Fr2FeS2 (space group Ibam); r2SCAN+rVV10; mean-field transition temperature T_MF: 1070 K; Curie-Weiss temperature θ_CW: 1070 K; width of the magnon spectrum: 212 meV